First-principles data

Q: What does r2SCAN+rVV10 give for Be7SiB2C2 (P-4m2)?
A: The theoretical band gap Eg is 0.54 eV.

Q: What does GGA-PBE give for Heusler Ru2TiSn (No. 225)?
A: The incompressibility is 208 GPa.

Task: estimate the r²SCAN result for Lu2ZnS4 (No. 227).
Answer: E_f -1.92 eV atom⁻¹

Q: What does GGA-PBE give for NaCrTe3 (No. 63)?
A: The maximum local magnetic moment is 2.72 Bohr magnetons, the magnetisation μ0M is 0.00 T, the absolute spin polarisation at the Fermi level is 0.0 % and the FM stabilisation energy against the most favourable competing order is -38.7 meV per magnetic atom.

Q: What does GGA-PBE give for CeSc2In (P4/mmm)?
A: The mean atomic volume is 25.1 Å^3/atom.

Task: estimate the r2SCANh result for AgAlS2 (silver aluminum sulfide) (No. 156).
Answer: theoretical band gap Eg 2.94 eV
When AgAlS2 (chalcopyrite, I-42d) is measured, the band gap is 3.13 eV.

Q: What does r2SCAN+rVV10 give for Cu2BeI4 (No. 82)?
A: The mass per unit volume is 5.41 g/cm3, the decomposition energy (negative if stable) is 18 meV atom⁻¹ and the cohesive energy per atom is 2.94 eV atom⁻¹.

Task: estimate the r²SCAN result for Li4Zn2Si3 (I-4).
Answer: mass per unit volume 3.10 g/cm3 and cohesive energy per atom 2.82 eV atom⁻¹

Task: estimate the HSE result for rock salt-derived Mg2NbN3 (No. 12).
Answer: net spin moment 0.00 μB per atom

Task: estimate the r²SCAN result for Cs3Mn2Fe4As6 (Immm).
Answer: decomposition energy (negative if stable) 7 meV atom⁻¹ and total density of states (TDOS) at EF 0.32 per eV per atom

Task: estimate the r²SCAN result for Li2Mg5Ni3O10 (P1).
Answer: maximum local magnetic moment 1.54 Bohr magnetons and magnetisation μ0M 0.00 T

Task: estimate the GGA-PBE result for TaWB2 (No. 59).
Answer: E_f -0.59 eV atom⁻¹

Q: What does PET-MAD corrected by r2SCAN, by classical dynamics at 300 K give for ThTiO4 (No. 141) (temperature: 1200)?
A: The linear CTE at 300 K (MD, DFT-corrected potential) is 3.8 ppm/K.

Task: estimate the r²SCAN result for LaPt5Sn (No. 166).
Answer: E_f -0.78 eV atom⁻¹

Task: estimate the r2SCAN+rVV10 result for antiperovskite rubidium auride oxide.
Answer: E_f -0.74 eV atom⁻¹

Task: estimate the PBEsol+DMFT at 600 K result for MgMnVTe3 (P-6m2) (double counting: following, kelvin: 600).
Answer: proportion of states on the magnetic ions at that gap's poorer edge 36 %